{"formula": "CrFeB8", "sg": "P2/m", "case": "(110) surface, 7.4 Å film", "xc": "MACE-MPA-0 (machine-learned potential)", "surface formation energy [J m⁻²]": 2.1}
{"formula": "(110) cubic InGa surface", "sg": "Pm3̄m", "case": "12.5 Å thin film", "xc": "DFT-PBE", "remark": "doubtful: it includes the strain energy of another functional's geometry", "surface formation energy [J m⁻²]": 0.3}
{"formula": "(001) orthorhombic WMo₂ surface", "sg": "Fmmm", "case": "20.0 Å thin film", "xc": "EAM (force field)", "surface formation energy [J m⁻²]": 2.1}
{"formula": "(101̄0) wurtzite AlP surface", "sg": "P6₃mc", "case": "16.7 Å thin film", "xc": "PET-MAD-S 1.6 (machine-learned potential)", "surface formation energy [J m⁻²]": 0.9}
{"formula": "(010) orthorhombic LiZrNbCu surface", "sg": "Pmm2", "case": "19.5 Å thin film", "xc": "DFT (LDA)", "remark": "doubtful: it includes the strain energy of another functional's geometry", "surface formation energy [J m⁻²]": 1.7}
{"formula": "rhombohedral BiAlO3", "sg": "R3c", "case": "(11-20) surface, 10.7 Å film", "xc": "PBE+D4", "remark": "doubtful: it includes the strain energy of another functional's geometry", "surface formation energy [J m⁻²]": 1.6}
{"formula": "Ta2AsP", "sg": "Imm2", "case": "(010) surface, 5.1 Å film", "xc": "DFT-PBEsol", "surface formation energy [J m⁻²]": 2.9}
{"formula": "karrooite (MgTi2O5)", "sg": "Cmcm", "case": "(001) surface, 15.2 Å film", "xc": "DFT-PBE", "surface formation energy [J m⁻²]": 1.1}
{"formula": "WGeSi", "sg": "Cmcm", "case": "(001) surface, 9.3 Å film", "xc": "DFT-PBE", "surface formation energy [J m⁻²]": 1.9}
{"formula": "(100) monoclinic CuInF₄ surface", "sg": "C2/m", "case": "10.3 Å thin film", "xc": "DFT-PBEsol", "surface formation energy [J m⁻²]": 0.7}
{"formula": "(010) orthorhombic CoAl₆ surface", "sg": "Immm", "case": "7.5 Å thin film", "xc": "DFT-PBE", "surface formation energy [J m⁻²]": 1.1}
{"formula": "(110) zincblende InP surface", "case": "6.3 Å thin film", "experiment": "surface energy 0.86 J/m² ((110) face, fracture surface energy)", "xc": "PBE+D3", "remark": "doubtful: it includes the strain energy of another functional's geometry", "surface formation energy [J m⁻²]": 0.8}
{"formula": "(112̄0) trigonal In₃P₂Sb surface", "sg": "P3m1", "case": "8.6 Å thin film", "xc": "DFT (LDA)", "remark": "doubtful: it includes the strain energy of another functional's geometry", "surface formation energy [J m⁻²]": 0.6}
{"formula": "(112̄0) hexagonal TaNbN₂ surface", "sg": "P6̄m2", "case": "7.3 Å thin film", "xc": "PET-OMAD-S (machine-learned potential)", "surface formation energy [J m⁻²]": 2.9}
{"formula": "(100) tetragonal Ba₂SnPbO₆ surface", "sg": "I4/m", "case": "5.9 Å thin film", "xc": "DFT-r2SCAN", "surface formation energy [J m⁻²]": 0.9}
{"formula": "(001) monoclinic PdSeS surface", "sg": "P2₁/c", "case": "8.5 Å thin film", "xc": "DFT-PBEsol", "surface formation energy [J m⁻²]": 0.6}
{"formula": "(100) rutile VO₂ surface", "case": "9.1 Å thin film", "xc": "DFT-PBEsol", "surface formation energy [J m⁻²]": 0.7}
{"formula": "(010) monoclinic Al₄PAsSb₂ surface", "sg": "Cm", "case": "8.3 Å thin film", "xc": "MACE-MPA-0 (machine-learned potential)", "surface formation energy [J m⁻²]": 0.5}
{"formula": "Cs2O", "sg": "R-3m", "case": "(11-20) surface, 10.7 Å film", "xc": "DFT-PBEsol", "remark": "doubtful: it includes the strain energy of another functional's geometry", "surface formation energy [J m⁻²]": 0.2}
{"formula": "Cs2PdF6", "sg": "Fm-3m", "case": "(110) surface, 12.6 Å film", "xc": "PET-OMat-S (machine-learned potential)", "surface formation energy [J m⁻²]": 0.1}
{"formula": "Pb2SSe", "sg": "P4/mmm", "case": "(110) surface, 6.0 Å film", "xc": "DFT-PBE", "remark": "doubtful: it includes the strain energy of another functional's geometry", "surface formation energy [J m⁻²]": 0.1}
{"formula": "(010) monoclinic TaNbC₂ surface", "sg": "C2/m", "case": "7.9 Å thin film", "xc": "DFT-r2SCAN", "remark": "doubtful: it includes the strain energy of another functional's geometry", "surface formation energy [J m⁻²]": 3.4}
{"formula": "LiNbO2", "sg": "P63/mmc", "case": "(11-20) surface, 7.2 Å film", "xc": "DFT-PBE", "remark": "doubtful: it includes the strain energy of another functional's geometry", "surface formation energy [J m⁻²]": 2.2}
{"formula": "(110) orthorhombic Ta₂O₅ surface", "sg": "Cmmm", "case": "11.1 Å thin film", "xc": "DFT-PBE", "remark": "doubtful: it includes the strain energy of another functional's geometry", "surface formation energy [J m⁻²]": 0.6}
{"formula": "(100) tetragonal In₂Te₅ surface", "sg": "I4/m", "case": "4.0 Å thin film", "xc": "PBE+D3(BJ)", "remark": "doubtful: it includes the strain energy of another functional's geometry", "surface formation energy [J m⁻²]": 0.5}
{"formula": "(112̄0) rhombohedral Ga₂Al₃AsSb₄ surface", "sg": "R3m", "case": "8.6 Å thin film", "xc": "PBEsol+D3", "remark": "doubtful: it includes the strain energy of another functional's geometry", "surface formation energy [J m⁻²]": 0.8}
{"formula": "(100) tetragonal BaMgSi surface", "sg": "P4/nmm", "case": "4.6 Å thin film", "xc": "PET-OMAD-S (machine-learned potential)", "surface formation energy [J m⁻²]": 0.6}
{"formula": "hcp Al", "sg": "P63/mmc", "case": "(10-10) surface, 9.9 Å film", "experiment": "Al (fcc, Fm-3m): mean surface energy 1.1 J/m²", "xc": "PET-OMat-S (machine-learned potential)", "surface formation energy [J m⁻²]": 0.7}
{"formula": "keatite (SiO2)", "sg": "P43212", "case": "(001) surface, 9.1 Å film", "experiment": "SiO2 (phase not stated): mean surface energy 0.287 J/m²", "xc": "DFT-PBEsol", "surface formation energy [J m⁻²]": 2.0}
{"formula": "(112̄0) rhombohedral BaPbS₂ surface", "sg": "R3̄m", "case": "8.7 Å thin film", "xc": "SevenNet-0 (machine-learned potential)", "surface formation energy [J m⁻²]": 0.4}
{"formula": "(112̄0) rhombohedral InGaPAs surface", "sg": "R3m", "case": "10.4 Å thin film", "xc": "r2SCAN+D3(BJ)", "surface formation energy [J m⁻²]": 0.8}
{"formula": "(001) monoclinic Nb₃Mo₄ surface", "sg": "C2/m", "case": "7.1 Å thin film", "xc": "PBE+rVV10L", "remark": "doubtful: it includes the strain energy of another functional's geometry", "surface formation energy [J m⁻²]": 3.2}